Simulation summary

We ran r2SCAN-D4//ωB97X-D3(BJ) on the gas-phase ion-pair dissociation e⁻ + AsOBr → AsBr⁺ + O⁻ + e⁻ (remark: not checked against measurements) and found that its thermodynamic threshold (T = 0 K) is 12.50 eV. We ran r2SCAN-D4//ωB97X-D3(BJ) on the gas-phase ion-pair dissociation e⁻ + TaCl$_{2}$Br$_{2}$ → TaCl$_{2}$Br⁺ + Br⁻ + e⁻ (remark: not checked against measurements) and found that its thermodynamic threshold (T = 0 K) is 7.88 eV. When dissociative electron attachment to gas-phase SiCl(OH)$_{3}$ producing SiCl(OH)$_{2}$⁻ and OH is calculated with PBE0-D3(BJ)//ωB97X-D3(BJ) (remark: not checked against measurements), the thermodynamic threshold (T = 0 K) is 3.62 eV. We ran r2SCAN-D4//ωB97X-D3(BJ) on the gas-phase dissociative electron attachment e⁻ + BHCl → BCl⁻ + H (remark: not checked against measurements) and found that its thermodynamic threshold (T = 0 K) is 2.81 eV. When the gas-phase dissociative ionization e⁻ + BH3(PMe3) → BH3⁺ + PMe3 + 2 e⁻ is calculated with B2GP-PLYP-D3(BJ)//ωB97X-D3(BJ) (remark: not checked against measurements), the thermodynamic threshold (T = 0 K) is 13.46 eV. When the gas-phase dissociative electron attachment e⁻ + Rh(dmae) → Rh + dmae⁻ (dmae: 2-dimethylaminoethoxo) is calculated with B2GP-PLYP-D3(BJ)//ωB97X-D3(BJ) (remark: not checked against measurements; a ground state's spin is unsure; an atom's spin-orbit lowering may be too small), the thermodynamic threshold (T = 0 K) is 1.53 eV. We ran B2GP-PLYP-D3(BJ)//ωB97X-D3(BJ) on the gas-phase dissociative electron attachment e⁻ + Ta(vinyl)F4 → Ta(vinyl)F3⁻ + F (remark: not checked against measurements) and found that its thermodynamic threshold (T = 0 K) is 4.88 eV. When the gas-phase dissociative ionization e⁻ + HfCpF2 → HfF2⁺ + Cp + 2 e⁻ is calculated with r2SCAN-D4//ωB97X-D3(BJ) (remark: not checked against measurements), the thermodynamic threshold (T = 0 K) is 11.91 eV.